DFT results

formula & symmetry & theory & lowest ω_opt(Γ) (< 0 if imaginary) [cm-1] \\
\hline
Bi2SbS4 & Imma & PET-OMat-S (machine-learned potential) & -157.3 \\